Computed values

Within LAK on r²SCAN geometries, a Ga atom (neighbours O at 1.82, 1.86 and 1.86 Å; nearest metal Zn at 2.88 Å; 1.59 Å from the defect) with the most spin in its sphere at an O vacancy (charge +1; the missing O was bonded to 1 Ga and 3 Zn; nearest metals Ga at 1.6 Å, Zn at 2.0 Å, Zn at 2.1 Å, Zn at 2.3 Å and Zn at 3.3 Å) in amorphous indium gallium zinc oxide with an atomic ratio of In:Ga:Zn = 1:1:2 (remark: not checked against measurements; a learned potential made the glass; the isotropic part lacks core polarization; this form is never the stable one in HSE06) is found to have an isotropic hyperfine parameter for ⁶⁹Ga of 1229 MHz, a smallest-magnitude ⁶⁹Ga A-tensor principal value of 1162 MHz, a ⁶⁹Ga HFC tensor principal value of intermediate magnitude of 1165 MHz and a ⁶⁹Ga HFC tensor principal value of greatest magnitude of 1361 MHz. A Ga atom (neighbours O at 1.84, 1.84 and 1.86 Å; nearest metal Zn at 2.80 Å; 1.63 Å from the defect) with the most spin in its sphere at an O vacancy (charge +1; the missing O was bonded to 2 Ga and 2 Zn; nearest metals Ga at 1.6 Å, Zn at 1.9 Å, Zn at 2.4 Å, Ga at 2.4 Å and Zn at 3.5 Å) in amorphous-phase InGaZnO4 was studied in LAK on r²SCAN geometries (remark: not checked against measurements; a learned potential made the glass; the isotropic part lacks core polarization; this form is never the stable one in HSE06), where its isotropic hyperfine parameter for ⁶⁹Ga equals 1103 MHz, its smallest-magnitude ⁶⁹Ga A-tensor principal value equals 1037 MHz, its ⁶⁹Ga HFC tensor principal value of intermediate magnitude equals 1041 MHz and its ⁶⁹Ga HFC tensor principal value of greatest magnitude equals 1230 MHz. Within HSE06 on r²SCAN geometries, a Ga atom (neighbours O at 1.83, 1.86 and 1.87 Å; nearest metal Zn at 2.91 Å; 1.9 Å from the defect) with the most spin in its sphere at an O vacancy (charge +1; the missing O was bonded to 2 Ga and 1 Zn; nearest metals Zn at 1.8 Å, Ga at 1.9 Å, Ga at 2.3 Å, Ga at 2.9 Å and Ga at 3.6 Å) in amorphous In-Ga-Zn oxide (In:Ga:Zn = 1:2:1) (remark: not checked against measurements; a learned potential made the glass; this method's Ga and In couplings were 30 to 70% too small in two measured radicals; the isotropic part lacks core polarization; this form is never the stable one in HSE06) is found to have an isotropic hyperfine parameter for ⁶⁹Ga of 1988 MHz, a smallest-magnitude ⁶⁹Ga A-tensor principal value of 1913 MHz, a ⁶⁹Ga HFC tensor principal value of intermediate magnitude of 1916 MHz and a ⁶⁹Ga HFC tensor principal value of greatest magnitude of 2135 MHz. A Ga atom (neighbours O at 1.83, 1.84, 1.87 and 1.93 Å; nearest metal Zn at 3.07 Å; 4.59 Å from the defect) at an O vacancy (charge +1; the missing O was bonded to 2 Ga and 1 Zn; nearest metals Ga at 1.7 Å, Ga at 2.9 Å, Zn at 3.0 Å, Ga at 3.0 Å and Ga at 3.7 Å) in amorphous Ga-Zn oxide (Ga:Zn = 1:1) was studied in HSE06 on r²SCAN geometries (remark: not checked against measurements; a learned potential made the glass; this method's Ga and In couplings were 30 to 70% too small in two measured radicals; the isotropic part lacks core polarization; this form is never the stable one in HSE06), where its isotropic hyperfine parameter for ⁶⁹Ga equals 80.8 MHz, its smallest-magnitude ⁶⁹Ga A-tensor principal value equals 78.2 MHz, its ⁶⁹Ga HFC tensor principal value of intermediate magnitude equals 78.8 MHz and its ⁶⁹Ga HFC tensor principal value of greatest magnitude equals 85.3 MHz.